First-principles data

GeSiO4 (P21), +0.8% uniaxial strain along [001] / RPBE+D3 / average electron effective mass 0.64 m_0
HfZrC2O8 (I-4m2), at 6 GPa / PBE / average electron effective mass 1.62 m_0
MgZnO2 (Pmn21) / mBJ / average electron effective mass 0.41 m_0
LiInH₂F₂ (R3m, No. 160), at p = 4 GPa / optB88-vdW / average electron effective mass 0.50 m_0
CuSbS₂ (copper antimony disulfide) (C2/c, No. 15) / r2SCAN / average electron effective mass 0.65 m_0
ZrFe₂PbO₆ (R3, No. 146) / PBEsol (remark: doubtful) / average electron effective mass 6.12 m_0
Ba3HfTi2O9 (P4/mmm), at 6 GPa / LDA / average electron effective mass 0.59 m_0
AgKH₂O₂ (Pm, No. 6) / PBE / average electron effective mass 0.49 m_0